Crystal	Symmetry	Case	Theory	Remark	Result
Y6PdCu5	Cmmm	-	r²SCAN+SOC	doubtful: it includes the strain energy of another functional's geometry	formation energy from the elements -0.35 eV/atom
ZnN2H4Te	#4	neutral H vacancy (site 1 of 4), 32-atom cell	HSE06	doubtful: the result may have an error that comes from the set-up or the analysis	largest atomic spin magnetic moment 0.230 μ_B